Formula  Symmetry  System  lab value  Method  Result
Ir2MgN6  Cmmm  using the MgIr2O6 cell parameters  -  MS1  mean density of states in a window of roughly ±0.4 eV centred on E_F 0.510 states/eV per atom
TiPd3TeSe7  Cm  using the Pt3TiTeSe7 cell parameters  -  DFT-LDA  mean density of states in a window of roughly ±0.4 eV centred on E_F 0.392 states/eV per atom
Cd2N  Pbcn  -  -  DFT (PBEsol)  mean density of states in a window of roughly ±0.4 eV centred on E_F 0.357 states/eV per atom
WRuO5  C2/c  -  -  TASK  mean density of states in a window of roughly ±0.4 eV centred on E_F 0.508 states/eV per atom
Ni12NbZrSb2  I4/mmm  -  -  vdW-DF-cx  mean density of states in a window of roughly ±0.4 eV centred on E_F 0.596 states/eV per atom
GaIn5N3As3  Cm  -  -  DFT-LDA  mean density of states in a window of roughly ±0.4 eV centred on E_F 0.145 states/eV per atom
As8Te3  R-3m  (0001) in-plane biaxial strain of -1.5%  -  r2SCAN+D3(BJ)  mean density of states in a window of roughly ±0.4 eV centred on E_F 0.190 states/eV per atom; E_strain 3.686 meV/atom; average in-plane normal stress (+ tensile, − compressive) -1.567 GPa
UWB4  Cmmm  -  -  HSE06 hybrid DFT  mean density of states in a window of roughly ±0.4 eV centred on E_F 0.241 states/eV per atom; spin polarisation in the vicinity of the Fermi level -8.36 %
PtMn3  P-4m2  -  PtMn3 (Cu3Au type, Pm-3m): ordered moment 3 μB (for Mn, 77 K, atomically ordered)  PBEsol+SOC  mean density of states in a window of roughly ±0.4 eV centred on E_F 1.094 states/eV per atom; maximum site-projected spin moment 2.570 μ_B; maximum magnitude of the site-projected orbital moment 0.051 μ_B
Na2LiCu3Ge6  R32  -  -  HSE06 hybrid DFT  mean density of states in a window of roughly ±0.4 eV centred on E_F 0.197 states/eV per atom
Pb6Sn7Si  R3m  -  -  DFT-LDA  mean density of states in a window of roughly ±0.4 eV centred on E_F 0.218 states/eV per atom
VTi4Ge3  I4/mcm  uniaxially strained by +2.4% along [110], zero transverse strain  -  DFT (PBEsol)  mean density of states in a window of roughly ±0.4 eV centred on E_F 0.902 states/eV per atom; E_strain 7.956 meV/atom; stress along the uniaxial loading direction (positive for tension) 7.082 GPa